Calculated properties

trigonal ordered Hf0.75Ti0.25P(11-20) surface (P3m1), film thickness 3.6 Å
functional: HSE
DOS near E_F (about ±0.2 eV): 0.327 states/eV per atom

La2ZnTiO6 (P21/c), Hf substituting for La, 1 in 8
functional: PET-OMat-S (machine-learned potential)
ΔE_sub: 0.94 eV

trigonal SrY2S3(11-20) surface (P-3m1), film thickness 4.0 Å
functional: GGA-PBEsol
conduction band minimum below the vacuum level: 1.80 eV

orthorhombic Mg5YPt (Cmcm)
functional: HSE
DOS near E_F (about ±0.4 eV): 0.404 states/eV per atom

In5P4As (I-4), (100) surface, 9.3 Å film
functional: PET-OMat-S (machine-learned potential)
surface energy σ: 0.70 J/m^2

tetragonal NbVFe2 (P4/mmm), v_{Nb}⁰ center, 32 atoms per supercell
functional: SCAN+rVV10
remark: doubtful
DOS near E_F (about ±0.4 eV): 0.865 states/eV per atom
degree of spin polarisation around E_F: 4.97 %
total magnetization of the cell: 17.91 μ_B
maximum spin magnetic moment on a single atom: 2.385 μ_B

orthorhombic Zr3AuC(110) surface (Cmcm), film thickness 9.7 Å
functional: r²SCAN
mean nearest-neighbor separation: 2.345 Å
slab thickness d between the centres of the outermost atoms: 8.613 Å
minimum atomic pair distance r_min: 2.082 Å

triclinic Ru3Ir2Cu2Al3 (P-1), V_{Ru}⁰ center (8-fold site), supercell size: 30 atoms, reference: pure elements
functional: PET-OMat-S (machine-learned potential)
E_f: 0.67 eV

monoclinic CoCr2Se4 (C2/m)
functional: GGA-PBEsol
mean atomic volume: 17.2 Å³ per atom

monoclinic InSb5Se4Te5 (Cm), isolated sheet, layer count 2
functional: r²SCAN+D3(BJ)
remark: doubtful
conduction band minimum below the vacuum level: 4.34 eV

tetragonal HfZr3TiN5 (I4mm), O_{N} center (next to 1 Hf, 1 Ti and 4 Zr), 20% O-doped
functional: r²SCAN
DOS near E_F (about ±0.4 eV): 0.364 states/eV per atom

trigonal Li2PdBr6 (P-31m), isolated sheet, 1 monolayer
functional: HSE06+D3
cleavage energy E_cl: 0.14 J/m^2